{"formula": "tetragonal AlYO2S", "sg": "P4mm", "case": "-2.4% biaxial strain in the (001) plane", "xc": "hybrid DFT (HSE06)", "strain along the (001) plane normal [%]": 1.657}
{"formula": "TiPt7", "sg": "I4/mmm", "case": "+0.5% biaxial strain in the (001) plane", "xc": "DFT (r2SCAN)", "strain along the (001) plane normal [%]": -0.603}
{"formula": "Pd2CuGa", "sg": "P4/mmm", "case": "+1.6% biaxial strain in the (001) plane", "xc": "DFT (r2SCAN)", "strain along the (001) plane normal [%]": -2.236}
{"formula": "tetragonal Al3Mo2", "sg": "I4/mmm", "case": "-2.4% biaxial strain in the (001) plane", "xc": "DFT (r2SCAN)", "strain along the (001) plane normal [%]": 2.262}